DFT results

formula & symmetry & case & functional & remark & result \\
\hline
PdCuTe₃ & C2/m & - & r2SCAN+rVV10 & - & volume per atom 24 Å³/atom \\
MgSi₅ & P2₁/m & - & r2SCAN & - & volume per atom 20 Å³/atom \\
Pt₂MnLi & P4/mmm & - & r2SCAN & - & mass density 13.43 g/cm^3; cohesion energy 4.68 eV per atom; Fermi-level density of states 0.411 per eV per atom \\
W₂SrO₆ & Pnma & - & r2SCAN & - & volume per atom 13 Å³/atom \\
AlFe₂B₂ & Pbam & - & r2SCAN & - & formation energy from the elements -0.3 eV per atom \\
IrScBiO₆ & P2 & - & r2SCAN+rVV10 & - & net magnetization 0.0 μ_B/atom \\
GaLaCaP & Cmcm & - & SCAN & the magnetic order is undecided & net magnetization 0.0 μ_B/atom \\
Ni₂Sr₂KO₆ & C2/c & - & r2SCAN+U & - & K0 113 GPa \\
AlBe₃N₃ & P6₃/mmc & - & r2SCAN & - & K0 238 GPa \\
YIrB & P21/c & - & r2SCAN & - & volume per atom 17 Å³/atom \\
Bi₂Ba₅O₂ & P4/mmm & (102) surface plane & r2SCAN+rVV10 & may be polar & surface formation energy 0.7 J m-2 \\
PtTaAs & Pnma & - & PBEsol & - & volume per atom 17 Å³/atom \\
TaAlNiO₆ & Pnn2 & - & r2SCAN+U & - & calculated minimum direct energy gap 1.26 eV \\
Zn₃W₄ & C2/m & - & r2SCAN & - & calculated energy band gap 0.0 eV \\
FeCoF₆ & P-1 & - & r2SCAN+U & - & net magnetization 0.0 μ_B/atom \\
ZnSrS₂ & Pca2₁ & - & r2SCAN & - & formation energy from the elements -1.7 eV per atom \\
BiI₂F & P-3m1 & - & r2SCAN+rVV10 & - & calculated energy band gap 1.3 eV \\
Ga₃MnTi₄ & P4/mmm & (421) surface plane & r2SCAN & - & surface formation energy 1.8 J m-2 \\
Cu₄RbCsF₁₂ & Pmn2₁ & - & r2SCAN+rVV10 & - & largest atomic magnetic moment 1.00 μB; saturation magnetization 0.00 T; energetic preference for ferromagnetism over the lowest-lying alternative ordering -40 meV per magnetic atom \\
TaCrO₄F₃ & Cc & - & the RPA on formation and cohesion (on r2SCAN's orbitals) & - & formation energy E_f at the RPA level -2.42 eV per atom; E_coh (RPA) 5.05 eV per atom \\
Mo₃VLi₂N₆ & P6₃/mcm & (0001) surface plane & r2SCAN & - & surface formation energy 1.9 J m-2 \\
BiScTe3 & P2/c & - & r2SCAN+rVV10 & - & mass density 6.44 g/cm^3; cohesion energy 3.68 eV per atom \\
Al₂GaLiAs₂Se₂ & P-4m2 & - & r2SCAN & - & net magnetization 0.0 μ_B/atom \\
MoV₈Ge & P2/m & (012) surface plane & r2SCAN & - & surface formation energy 2.6 J m-2 \\